Calculated properties

Within PBEsol on HSE06 geometries, a vanadium interstitial in diamond cubic Si [#227] (charge 0, spin 5/2, about Td symmetry, nucleus: V with 10 Si at 2.49 to 2.73 Å, part of the defect and with the most spin) (remark: transition-metal guests' couplings missed their lab check; the ground state is unsure; the orbital term is left out, and may be large) is found to have an isotropic ⁵¹V hyperfine coupling constant of -35.7 MHz and a ⁵¹V anisotropic hyperfine coupling constant b (A∥ = A_iso + 2b) of 0.00 MHz.

The reaction N-H* + Ru(tmm)(CO)3 → N-Ru(CO)3(tmm·H)* (Ru(tmm)(CO)3 = tricarbonyl(trimethylenemethane)ruthenium) at a full inhibitor layer of CF3COOH (bound by CF3COOH + NH2* → C2O2F3* + NH3; 3.4 per nm²) on amorphous Si3N4 with 4.3 NH2 and 4.3 NH per nm² (1.16 nm² cell) was studied in r2SCAN+rVV10 (remark: not checked against measurements; from a constrained structure, not a true saddle; its edge-sharing tetrahedra may be unusually reactive; one patch of a glass that a learned potential made; the slab has a lower form; the true top may be higher), where its ΔE‡ relative to the separated reactants equals 1.50 eV, its surface reaction barrier starting from the adsorbed state equals 2.10 eV and its transition-state energy difference between the inhibited and uninhibited surfaces (inhibited − uninhibited, each at its best site) equals 1.12 eV.

Within HSE06, Ga on Hf's site in HfZrO4 [Pc] (net spin 0 μB at charge -1 and 1 μB at charge -2) (remark: one charge is never the lowest (negative U); such energies were too low in their lab check) is found to have a vertical photoionization energy for electron emission from charge state -2 of 1.55 eV.

Se on C's site in 3C-SiC [F-43m] (charge +2) was studied in r2SCAN + T-matrix (remark: not checked against measurements; the defect's scattering is probably a little low; a weak resonance can come from the cell's size), where its ν_res for phonon scattering equals 5.3 THz.

a vacancy of As beside a vacancy of As in free-standing monolayer arsenene (buckled honeycomb) was studied in r2SCAN+rVV10 (remark: depends on the cell's size; not checked against measurements), where its binding energy Eb (neutral pair from neutral constituents, positive if bound) equals 1.67 eV.

OH adsorbed on a free monolayer of MoS2, with one top S in 16 missing (coverage 0.72 per nm², intact) was studied in r2SCAN+rVV10, where its shortest adsorbate–surface O–Mo distance equals 2.14 Å and its largest change in d(O–H) from the free to the adsorbed molecule equals -0.003 Å.

Within transition-state theory on rev-vdW-DF2//r2SCAN+rVV10, the reaction Ru(tmm)(CO)3 → Ru(tmm)(CO)2* + CO* (Ru(tmm)(CO)3 = tricarbonyl(trimethylenemethane)ruthenium) at a full inhibitor layer of benzenethiol (bound by PhSH → C6H5S* + ½ H2; 2.8 per nm²), less one molecule per cell, on pristine TiN(100) (1.78 nm² periodic slab, gas held at 10 Pa) (remark: not checked against measurements; a spectator ligand has slipped on or left its metal; an unconfirmed saddle; with estimated vibrations) is found to have a log10 of the reverse rate constant in s⁻¹ at 250 °C of -0.5.

bis(N,N'-diisopropylacetamidinato)manganese adsorbed on α-cristobalite SiO2(101) with 4.9 single silanols per nm² (coverage 0.61 per nm², intact) was studied in r2SCAN+rVV10 (remark: at best metastable, as a reacted form is lower in r2SCAN+rVV10), where its min. d(H···N), H-bond with surface O-H as the donor equals 1.63 Å, its largest change in d(C–N) from the free to the adsorbed molecule equals 0.036 Å and its largest change in d(Mn–N) from the free to the adsorbed molecule equals 0.025 Å.

Within LAK on r2SCAN geometries, a Zn atom (bonded to 4 O at 1.90 to 2.11 Å) in amorphous In-Zn-O with In:Zn = 1:5 (quenched structure 1, no defects) (remark: such values missed their lab check; a learned potential made the glass) is found to have a C_Q(⁶⁷Zn) of -25.3 MHz.

Within r²SCAN, a vacancy on the O sublattice in rutile SnO2 (lowest-energy configuration for each charge state) (remark: not checked against measurements) is found to have a (+1/0) level relative to the valence band maximum of 1.53 eV, a pressure coefficient of ε(+1/0) − EV of -4 meV/GPa and a pressure dependence of the (+1/0) level depth below EC, d(EC − ET)/dP of 57 meV/GPa.

The ligand transfer F* + Sn(acac)2 → acac* + SnF(acac), which hands acac to a top In atom (originally bonded to 3 O and 3 F) on fluorinated bixbyite In2O3(111) with 3.4 F/nm² (surface area of 1.78 nm² per cell) was studied in transition-state theory on rev-vdW-DF2//r2SCAN+rVV10 (remark: r2SCAN+rVV10 missed its lab check on barriers; a higher saddle may lie on the way; a lower path may exist; the barrier may be largely the molecule's release from another site; the products lie above the transition state), where its common logarithm of the elementary-step rate constant in s⁻¹ at 150 °C, referenced to the adsorbed state equals 2.4, its common logarithm of the elementary-step rate constant in s⁻¹ at 250 °C, referenced to the adsorbed state equals 4.4 and its common logarithm of the elementary-step rate constant in s⁻¹ at 350 °C, referenced to the adsorbed state equals 5.8.

Be-doped rock-salt MgO (4 Be replacing Mg in 16 formula units) (single SQS, (001) film under +2% biaxial strain, space group P1) was studied in HSE06 on r2SCAN+rVV10 geometries (remark: not checked against measurements), where its calculated E_gap equals 6.31 eV.